Calculated properties

bare NiSi(010), in the setting Pnma, whose b is the shortest axis, C atom (bonded to O and 2 C, and to Si of the surface) of intact adsorbed acetone, coverage 0.89 per nm² by r²SCAN ΔSCF on r²SCAN+rVV10 geometries (remark: not checked against measurements; the thin slab distorts; the surface is metastable, as it has a lower form) => core-level C 1s binding-energy shift (relative to C bonded to O and 2 C in gaseous acetone, after adding the adsorbate-free surface's work function) -3.63 eV, initial-state part of the C 1s shift (relative to C bonded to O and 2 C in gaseous acetone, after adding the adsorbate-free surface's work function) -0.17 eV, final-state (screening) part of the C 1s shift (relative to C bonded to O and 2 C in gaseous acetone, after adding the adsorbate-free surface's work function) -3.46 eV
rutile SnO<sub>2</sub>, Fe dopant on a Sn site (Fe<sub>Sn</sub>), charge 0, spin 2, about D2h symmetry, nucleus: O with 3 Sn at 2.05 to 2.07 Å, 4.69 Å from the atom with the most spin, mean of 2 alike by DD-PBE0 on HSE06 geometries => isotropic part of the ¹⁷O hyperfine tensor -1.81 MHz, uniaxial hyperfine constant b of the oxygen-17 nucleus (A∥ = a + 2b) -0.37 MHz, C<sub>Q</sub>(¹⁷O) 6.51 MHz, net spin within the atom's Voronoi cell 0.008 electrons
IrF dissociation step (IrF(a) → Ir(a) + F(a)) on Ir(211) with an existing boron adlayer of 16.4 atoms/nm², surface cell area 1.09 nm² by rev-vdW-DF2 (remark: this method missed its lab check on clean surfaces' barriers; the surface itself rearranges; an adsorbed state may be short-lived; the saddle has no imaginary mode on a rigid slab) => E<sub>a</sub>,rev (from separately adsorbed products) 1.69 eV
bare Si(001)-2×1 surface, reaction PH3(g) → PH2* + H* (dissociative adsorption; PH2 goes to the Si atom and H to the Ge atom) at the two atoms of one dimer (bare Si and bare Ge), 2.36 nm² surface cell by HSE06-D3(BJ)//r²SCAN+rVV10 (remark: r2SCAN+rVV10 missed its lab check on barriers) => energy barrier measured from the adsorbed state 1.00 eV, transition-state energy relative to the separated reactants -0.48 eV, ΔE‡_rev 1.53 eV
gaseous Al(dmap)Cl2, dmap: 1-dimethylamino-2-propoxide by PBE0-D3(BJ) => bond length between the central Al atom and the ligand N atom 2.014 Å, bond length between the central Al atom and the ligand O atom 1.725 Å, bond length between the central Al atom and the ligand Cl atom 2.121 Å, intrinsic atomic orbital (IAO) charge on the central Al 1.10 e, net Bader charge on the Al center 2.47 e
the reaction CH3CNCH3* → CH3NCCH2* + H* on Al/Ni-terminated NiAl(110) by harmonic transition-state theory on r²SCAN+rVV10//rev-vdW-DF2 (remark: the same calculation in rev-vdW-DF2 missed its lab check on barriers) => base-10 logarithm of the forward reaction rate constant in s⁻¹ at 200 °C 2.6, base-10 logarithm of the forward reaction rate constant in s⁻¹ at 300 °C 4.3, base-10 logarithm of the forward reaction rate constant in s⁻¹ at 400 °C 5.5, log10 of the reverse reaction rate per site in s⁻¹ at unit coverages and 300 °C 5.0
hydroxylated β-Ga<sub>2</sub>O<sub>3</sub>(010) (initially 5.8 terminal and 5.8 bridging OH/nm²) with 8.7 OH/nm² replaced by Br, 1.37 nm² surface cell by r²SCAN+rVV10 (remark: a rebuilt layer, which a real surface needn't reach) => change in the vacuum level from the unmodified surface, with potentials aligned deep in the slab 1.84 eV
vacant O site with 2 N occupying 2 adjacent O sites, near the amorphous HfO<sub>2</sub>/amorphous InGa<sub>3</sub>Zn<sub>2</sub>O<sub>8</sub> interface, depth in a-InGa<sub>3</sub>Zn<sub>2</sub>O<sub>8</sub> = 0.7 Å, relative to interface 1 by r²SCAN (remark: one site in one model; a nearby site is lower; a lower state of another sort isn't counted; a lower structure may be missing; the defect moves or rebonds away from this site; includes a wider rearrangement of the stack; not checked against measurements) => ΔE<sub>pass</sub> vs. gas-phase N<sub>2</sub> and O<sub>2</sub> molecules, negative if exothermic, E<sub>F</sub> at the mid-gap of a-InGa<sub>3</sub>Zn<sub>2</sub>O<sub>8</sub> 6.75 eV
gaseous Al(OAc)3, name: tris(acetato)aluminium by ωB97M-V//ωB97X-D3(BJ) (remark: not checked against measurements; the ion is at best metastable) => EA_ad (rearranged anion structure) -0.59 eV, vertical detachment energy of the rearranged anion 2.15 eV
layer of surface-bound CN on (021)-oriented ZrSi<sub>2</sub> with silicon termination (unit cell with c < a < b), surface cell area 0.92 nm² by r²SCAN+rVV10//rev-vdW-DF2 (remark: not checked against measurements; lies above a mixture of thinner and denser layers in rev-vdW-DF2) => mean formation energy per adsorbate at 4.4 per nm², referenced to CH<sub>4</sub>(g), NH<sub>3</sub>(g) and H<sub>2</sub>(g) 2.42 eV, mean formation energy per adsorbate at 6.6 per nm², referenced to CH<sub>4</sub>(g), NH<sub>3</sub>(g) and H<sub>2</sub>(g) 2.60 eV
3-atom cluster of indium on an α-cristobalite SiO<sub>2</sub>(101) slab terminated with 4.9 single silanols nm⁻², non-reacted adsorption configuration by PBEsol (remark: the same calculation in r2SCAN+rVV10 missed its lab check; may include a change of the surface itself) => energy of the heaped or upright form less the flat-lying form -0.01 eV
rubidium lanthanum niobium oxide Rb<sub>2</sub>LaNb<sub>2</sub>O<sub>7</sub> in No. 63, r2SCAN-relaxed structure, c < b < a by HSE06 + Boltzmann transport with a constant mean free path (remark: the same calculation in r2SCAN missed its lab check; the mean Hall coefficient's sign depends on the scattering that is assumed; may not be converged; so anisotropic that a polycrystal's value can lie far from the mean; numerically unsure, as it hardly conducts in one direction) => Hall carrier density at 295 K from the absolute value of the average Hall coefficient 0.568 ×10²² cm⁻³
EtSH adsorbed on bare amorphous InGaZnO4, coverage 0.86 per nm², reacted: split into C2H5S (on Zn) and H (on O), 1 S-H bond opened by r²SCAN+rVV10 (remark: not checked against measurements; one small patch, and a learned potential made the glass; other products may be lower) => E<sub>ads</sub> for reactive adsorption from the gas phase (negative if exothermic) -2.30 eV
Sigma 25 (430)[001] symmetric tilt CSL boundary in Nb (BCC) by r²SCAN (remark: not checked against measurements; the work of separation may be too high; may not be converged; may depend on the cell's size) => work of separation 3.91 J/m^2
amorphous Al2O3 with 7.2 OH per nm², MoCl5 adsorbed on a full inhibitor layer of CF3COOH (bound by CF3COOH + OH* → C2O2F3* + H2O; 3.6 per nm²), 1.11 nm² cell, gas at 10 Pa by transition-state theory on optB88-vdW//r²SCAN+rVV10 (remark: not checked against measurements; one patch of a glass that a learned potential made; the slab has a lower form; with estimated vibrations) => log10 of the equilibrium site occupancy (fraction of sites) by the intact molecule at 400 °C, neglecting reactions -8.9
*CH<sub>3</sub>CHCHC → *CH<sub>2</sub>CHCHC + *H on NbSi<sub>2</sub>(10-12) (Si-terminated) by rev-vdW-DF2 (remark: not checked against measurements) => reaction energy relative to isolated adsorbed species, without coadsorbate interactions 0.17 eV